DFT results

- F-terminated Si₀.₅Ge₀.₅(100)-(2×1) with one F per dimer atom, etch step (*Si)GeF3 + HF(g) → *SiH + GeF4(g) (HF breaking the last Ge-Si back bond; once the site has reacted with 2 F2), at the Ge that starts bonded to F at 1.70, F at 1.76, F at 1.76, F at 2.27 and Si at 2.37 Å, whose 2.37 Å bond breaks, 1.22 nm² cell: rev-vdW-DF2//r2SCAN+rVV10 (remark: r2SCAN+rVV10 missed its lab check on barriers; may include the relief of strain in an etched pit; one random arrangement of the alloy; other bonds change too) reverse barrier (from the adsorbed products) 1.80 eV
- a-SiO₂ with 4.1 OH/nm², reaction O-H* + O-Fe(C5H5)* → (O)2Fe* + CpH (later ligand exchange; following O-H* + FeCp2 → O-Fe(C5H5)* + CpH; the grafted Fe is bonded to one O and one OH of the surface), lateral cell area of 1.45 nm²: HSE06-D3(BJ)//r2SCAN+rVV10 (remark: r2SCAN+rVV10 missed its lab check on barriers; a spin crossing wasn't calculated; a structure isn't fully relaxed; may be largely strain; one patch of a glass that a learned potential made; the path was followed in a higher electronic state) reverse barrier (from the adsorbed products) 2.43 eV